formula; space group; theory; vibrational free energy (50 K) [meV/atom]; vibrational free energy (100 K) [meV/atom]; vibrational free energy (200 K) [meV/atom]; vibrational free energy (298 K) [meV/atom]; vibrational free energy (600 K) [meV/atom]; vibrational free energy (1000 K) [meV/atom]
hexagonal LiTl3Mo2O8; P63mc; DFT-r2SCAN; 55; 49; 27; -3; -132; -359
tetragonal Rb2MnH5; P4/mmm; DFT-r2SCAN; 106; 103; 90; 71; -14; -175
SrRh2(P2O7)2; P-1; DFT-r2SCAN; 94; 93; 86; 73; 2; -143
full-Heusler Ni2MnAl; -; DFT-r2SCAN; 41; 39; 27; 4; -106; -310
tetragonal Fe3B2; P4/mbm; DFT-r2SCAN; 68; 67; 60; 47; -32; -191
monoclinic Sr6Y2Al4O15; C2; DFT-r2SCAN; 63; 61; 49; 30; -67; -250
InS; R-3m; r2SCAN+rVV10; 33; 28; 8; -23; -160; -401
Cd2SnGeP4; I-4; DFT-r2SCAN; 38; 34; 16; -11; -138; -364
Sn2P2S6; Pc; r2SCAN+rVV10; 43; 39; 20; -8; -133; -358
rhombohedral Sr2BN2Br; R-3m; DFT-r2SCAN; 65; 61; 45; 20; -94; -299
monoclinic ferric titanate; C2/c; r2SCAN+U; 68; 68; 60; 46; -33; -194
Sr2N; R-3m; r2SCAN+rVV10; 34; 30; 11; -19; -151; -386
AgAlTeSe; Cc; r2SCAN+rVV10; 28; 21; -4; -40; -194; -456
orthorhombic Y5Si4; Pnma; DFT-r2SCAN; 34; 30; 13; -14; -142; -370
hcp nickel; P63/mmc; DFT-r2SCAN; 36; 34; 19; -6; -124; -340
orthorhombic CaGaB3O7; Cmme; DFT-r2SCAN; 108; 107; 103; 93; 37; -87
tetragonal Ba2ZnSe2F2; P-4m2; DFT-r2SCAN; 27; 22; 1; -32; -177; -428
Tm2OS2; P21/c; DFT-r2SCAN; 43; 40; 25; 0.0; -117; -329
tetragonal Cs2Sr2BiSb; P4mm; r2SCAN+rVV10; 10; -1; -40; -91; -293; -621
trigonal AgScTe2; P-3m1; r2SCAN+rVV10; 19; 11; -18; -59; -228; -513
BaLa2S4; I-42d; r2SCAN+rVV10; 30; 26; 7; -24; -160; -400
tetragonal Ca4GeS5; I4; DFT-r2SCAN; 34; 31; 15; -12; -138; -363
orthorhombic La2Ni2Zn; Immm; DFT-r2SCAN; 18; 11; -18; -59; -229; -514
YAgSeS; Cmm2; DFT-r2SCAN; 25; 19; -5; -40; -192; -453
ZnInGaTe4; I-4; r2SCAN+rVV10; 21; 14; -14; -53; -217; -495
tetragonal Zr3GeO8; I-42m; DFT-r2SCAN; 73; 72; 65; 51; -27; -185
orthorhombic lanthanum indate; -; DFT-r2SCAN; 52; 50; 38; 17; -85; -278
Ca2SnO2S2; C2/m; DFT-r2SCAN; 48; 45; 32; 10; -98; -299
orthorhombic SrGeSe2; Pmc21; r2SCAN+rVV10; 23; 17; -7; -44; -198; -463
Ag3(AsO4)2; P21/c; DFT-r2SCAN; 63; 60; 48; 27; -73; -260
monoclinic SnSbSe3; P21/m; r2SCAN+rVV10; 18; 11; -18; -58; -227; -511
tetragonal Zr2RuPtBi2; I-42d; DFT-r2SCAN; 26; 21; -1; -34; -180; -433